{"compound": "rhombohedral Cs2O(0001) covered by B1 MgO(100)", "method": "r²SCAN+rVV10", "W_sep [J m⁻²]": 0.245, "d_min (film–substrate) [angstrom]": 3.66, "potential step due to the interface dipole [eV]": 0.222}